First-principles data

Crystal & Space group & Case & Theory & Result \\
\hline
Nb2MoWS6Se2 & P1 & -3% biaxial strain in the (001) plane, other dimensions held & r²SCAN+D3(BJ) & mean in-plane stress, positive in tension -5.216 GPa \\
Cu5AgP & P4/mmm & +4.5% shear strain between [110] and [001] & r²SCAN & calculated band gap 0.00 eV \\